Calculated properties

| crystal | symmetry | case | functional | result |
|---|---|---|---|---|
| WS3 | Pm-3m | - | r²SCAN | longitudinal sound velocity vl (polycrystalline) 5.947 km s⁻¹; aggregate shear-wave velocity VS 3.133 km s⁻¹; Debye temperature ΘD from the average sound velocity 355.2 K |
| Cd₄GaP₇ | P1 | close pair | HISS | calculated largest gap near EF 1.036 eV; calculated electronic gap between occupied and empty levels 1.036 eV |